Simulation summary

## Ta₄W₃Pd in Pmmm
r2SCAN results
principal EFG component V_zz at the Pd site: 7.12 ×10²¹ V/m²
EFG asymmetry (Pd): 0.44
size of the Pd NMR quadrupolar coupling C_Q: 114 MHz
highest pure quadrupole resonance frequency of palladium: 32.9 MHz

## Mg2WMoO6 in P1
r2SCAN+U results
spacing between the uppermost valence band and the next one of like spin: 0.57 eV

## Hf₂Ni₃AuAl₂ in P3m1
r2SCAN results
density of states at the Fermi level: 0.23 per eV per atom

## Cs₂K₂ZnBi₂ in R3̄m
HSE06 results
calculated minimum vertical gap between the valence and conduction bands: 1.30 eV
calculated electronic band gap E_g with SOC included: 0.82 eV
calculated direct band gap with SOC: 0.84 eV

## Ca₃SnN in Pm3̄m
r2SCAN results
logarithmic volume derivative of the magnetic moment: 0.62
incompressibility K: 58.1 GPa

## Ag₂FeF₅ in Immm
r2SCAN+U results
m*_h,a: 2.2 m_e
b-axis hole mass m_h,b: 6.3 m_e
hole effective mass along the c axis: 25 m_e

## MnNbF6 in P-1
r2SCAN+U results
second-order elastic constant C45: 0.1 GPa
second-order elastic constant C46: 0.2 GPa
second-order elastic constant C56: -15.9 GPa

## Ba₂FeO₄ in P2₁/c
r2SCAN+U shifted to the HSE06 gap results
RI (long-wavelength limit): 2.05
high-frequency dielectric constant: 4.21
refractive index at 589 nm: 2.22
birefringence Δn at long wavelengths: 0.154
birefringence Δn at 589 nm: 0.259
direct absorption onset at α = 1 μm⁻¹: 2.48 eV

## MgHfCoPt in F4̄3m
r2SCAN results
absolute local spin moment on Co including SOC: 1.56 Bohr magnetons

## cubic double perovskite Ba₂MgReO₆
r2SCAN results
per-atom electron population of the occupied Ba(5p) states: 5.9
centre of gravity of the occupied Ba 5p states with respect to the Fermi energy: -12.63 eV
per-atom electron population of the occupied Re(5d) states: 4.0
centre of gravity of the occupied Re 5d states with respect to the Fermi energy: -6.22 eV
per-atom electron population of the occupied O(2p) states: 5.1
centre of gravity of the occupied O 2p states with respect to the Fermi energy: -4.45 eV

## La₂YRh in Pnma
r2SCAN results
density of states at the Fermi level: 0.89 per eV per atom

## Cs₄CdSb₂ in R3̄m
r2SCAN+rVV10 results
effective mass of electrons: 0.29 m_e